GGA-PBEsol run on M'-LuTaO4 finished: formation energy from the elements = -3.3 eV atom⁻¹
PBEsol+U run on pyrite-type SnO2 (Pa-3), Pb substituting for Sn, 1 in 8 finished: theoretical energy gap between occupied and unoccupied states = 0.535 eV